| formula | space group | method | compression modulus [GPa] |
|---|---|---|---|
| TiBe5N4 | P63/mmc, No. 194 | DFT (r2SCAN) | 228 |
| CuYO3 | Pnma, No. 62 | r2SCAN+U | 141 |
| Mg2Pt6B | Fm-3m | DFT (r2SCAN) | 204 |
| Hf2GaAl | P4/mmm | DFT (r2SCAN) | 119 |
| Mg6SiO8 | Fm-3m, No. 225 | DFT (r2SCAN) | 159 |
| Sc2Se | P4/nmm, No. 129 | DFT (r2SCAN) | 81 |
| TiPb2GeO6 | Fm-3m, No. 225 | DFT (r2SCAN) | 196 |
| PbSnP4N8 | Cm | r2SCAN+rVV10 | 90 |
| AlNaS2 | R-3m, No. 166 | DFT (r2SCAN) | 66 |
| Pt11Ge6 | Imm2, No. 44 | DFT (r2SCAN) | 186 |
| BeZnSrO3 | Cc, No. 9 | DFT (r2SCAN) | 127 |
| Zn4Ni8Ca | I4/mmm, No. 139 | DFT (r2SCAN) | 146 |